Simulation summary

| Formula | System | Method | Remark | Total EI cross section (10 eV) [Å²] | Total EI cross section (12 eV) [Å²] | Total EI cross section (15 eV) [Å²] | Total EI cross section (20 eV) [Å²] | Total EI cross section (30 eV) [Å²] | Total EI cross section (50 eV) [Å²] |
|---|---|---|---|---|---|---|---|---|---|
| gaseous Se(NH2)2 | name: diamidoselenium | binary-encounter-Bethe (BEB) theory on G0W0 levels//ωB97X-D3(BJ) | not checked against measurements | 0.281 | 1.04 | 2.39 | 4.53 | 7.49 | 9.77 |